Calculated properties

gas-phase protolysis Ru(acac)2(CO)2 + HCOOH → Ru(HCOO)(acac)(CO)2 + Hacac, Hacac: acetylacetone (enol), acac: acetylacetonate | r2SCAN-D4//ωB97X-D3(BJ) (remark: the same calculation in ωB97M-V missed its lab check on transition metals' reaction enthalpies) | reaction enthalpy ΔHr (298 K) 33.7 kJ/mol
gas-phase reaction of IrH(PF3)3 with H2O giving the oxidative-addition product IrH2(OH)(PF3)3 | PW6B95-D3(BJ)//ωB97X-D3(BJ) (remark: the same calculation in ωB97M-V missed its lab check on transition metals' reaction enthalpies) | reaction enthalpy ΔHr (298 K) -6.9 kJ/mol